Simulation summary

According to r²SCAN, BiCsSn [No. 36] has a bulk elastic modulus of 19 GPa.
According to r²SCAN, BCSc [No. 194] has a bulk elastic modulus of 231 GPa.
According to r²SCAN, MgOs2O6 [C2/m] has a bulk elastic modulus of 157 GPa.
According to r²SCAN+U+rVV10, F13O2V3 [No. 62] has a bulk elastic modulus of 16 GPa.